Computed values

PBEsol, from the optical spectrum run on CaZn₂ (space group P6/mmm), wavelength: 633, thickness: 10 finished: Drude plasma frequency = 6.46 eV
r2SCAN+rVV10, from the optical spectrum run on CaInTe2 (space group I41/amd) finished: Drude plasma frequency = 3.88 eV
r2SCAN, from the optical spectrum run on Li₂Sr₃Hf₈N₁₂ (space group R-3m), wavelength: 633, thickness: 10 finished: Drude plasma frequency = 4.08 eV
r2SCAN+rVV10, from the optical spectrum run on Ba3Sn4F2 (space group I4/mmm) finished: Drude plasma frequency = 5.42 eV
r2SCAN+rVV10, from the optical spectrum run on Lu₂C₂IBr (space group Cm) finished: Drude plasma frequency = 3.65 eV
r2SCAN, from the optical spectrum run on BaPbSn₂ (space group R-3m) finished: Drude plasma frequency = 4.43 eV
r2SCAN, from the optical spectrum run on MgCu₂Si (space group P6₃/mmc) finished: Drude plasma frequency = 5.96 eV
r2SCAN+rVV10, from the optical spectrum run on Nb4C2SCl2 (space group R3m) finished: Drude plasma frequency = 4.36 eV
r2SCAN+rVV10, from the optical spectrum run on Sc₂NBr₂ (space group P-3m1) finished: Drude plasma frequency = 3.07 eV
r2SCAN, from the optical spectrum run on antiperovskite Ni₃GaC finished: Drude plasma frequency = 4.06 eV
r2SCAN, from the optical spectrum run on Ta5Mo2 (space group I4/mmm) finished: Drude plasma frequency = 7.11 eV
r2SCAN, from the optical spectrum run on Li2PtSi (space group P4/nmm) finished: Drude plasma frequency = 5.68 eV